Within r²SCAN+rVV10, an adsorbed V monomer on clean NiSi(010) (Miller indices referred to the Pnma cell with shortest edge b) (remark: this method missed its lab check on metal adatoms; the adatom is metastable, as it's lower once it enters or rearranges the surface; probably depends on the cell's size; functionals disagree on its spin; the thin slab distorts; the surface is metastable, as it has a lower form) is found to have an adsorption energy relative to the free atom (negative = bound) of -4.986 eV.